First-principles data

| Compound | Symmetry | Functional | Elastic stiffness coefficient c33 [GPa] | Elastic stiffness coefficient c44 [GPa] | Isotropic Poisson ratio (VRH) | Longitudinal sound speed in the polycrystalline material [km s⁻¹] | Transverse elastic wave velocity in the polycrystal [km s⁻¹] | Elastic Debye temperature θD [K] |
|---|---|---|---|---|---|---|---|---|
| titanium tungsten aluminum carbide TiW₅Al₂C₄ | P3m1 | GGA-PBEsol | 377.2 | 123.3 | 0.295 | 5.692 | 3.070 | 442.6 |